Simulation summary

Na-In-Sn compound NaInSn2 [#19], neutral indium vacancy | r2SCAN | ΔM_tot per vacancy: 0.31 Bohr magnetons
Ga2SbAs [I-42d] | QSGW | minimum direct band gap (QSGW): 1.30 eV; vs measured: GaAs0.5Sb0.5 (alloy, F-43m): band gap 0.81 eV
Sc2Si2O7 (scandium pyrosilicate) [#2] | r2SCAN | crystal density: 3.56 g cm⁻³ | formation energy ΔEcp relative to the most competing phases: 77 meV per atom | energy of cohesion: 6.75 eV/atom; vs measured: Sc2Si2O7 (thortveitite, C2/m): density 3.3 g/cm³
Ca2MnO4 [I41/acd] | r2SCAN+U | computed lowest direct bandgap: 1.62 eV
strontium copper tin oxide SrCu3Sn4O12 [#204] | r2SCAN+U | crystal density: 6.88 g cm⁻³ | formation energy ΔEcp relative to the most competing phases: 10 meV per atom
yttrium scandium oxide YSc3O6 [#206], substitutional germanium on the yttrium site | the study of a defect (r2SCAN, against HSE06's band edges) | mid-gap defect formation energy in the most favourable chemical-potential limit: 0.21 eV
scandium tantalum nitride Sc4TaN5 [#71] | r2SCAN+rVV10 | crystal density: 6.51 g cm⁻³ | formation energy ΔEcp relative to the most competing phases: 36 meV per atom | energy of cohesion: 7.01 eV/atom | electronic DOS g(EF): 0.17 per eV per atom
Zr2Sb2H [P-4m2], (001) surface | r2SCAN | E_surf: 0.2 J/m^2
YCuIn [P-62m] | r2SCAN | minimum site-exchange energy of two unlike atoms: 0.82 eV
MoGa15Ge4Sb8Te4(001) surface [#1] | r2SCAN+rVV10 | E_surf: 0.7 J/m^2
Ge2Te3 [#162] | r2SCAN+rVV10 | volume per atom: 34 Å3/atom
1T'-tantalum(IV) telluride, spin-unpolarized | r2SCAN+rVV10 | crystal density: 9.04 g cm⁻³ | energy of cohesion: 4.88 eV/atom | electronic DOS g(EF): 0.342 per eV per atom; vs measured: TaTe2 (C2/m): density 9.4 g/cm³
sodium rhenium oxide NaRe2O6 [#225] | r2SCAN | magnetization M: 0.0 μB per atom
La-Zn-Ga compound LaZnGa3 [#107] | r2SCAN | bulk elastic modulus: 77 GPa
Zr3SiO8 [#121] | r2SCAN+rVV10 | elongation of the crystal's equilibrium form: 1 | flatness of the Wulff construction: 1.082 | area fraction of the dominant facet family in the Wulff shape: 30 % | mean surface energy of the equilibrium morphology: 1.77 J/m^2 | formation energy of a 5 nm nanoparticle: -3.455 eV/atom | sphericity of the Wulff shape: 0.96
Pd2Be [I4/mmm] | PBEsol | mean formation energy of a set of vacancies: 1.54 eV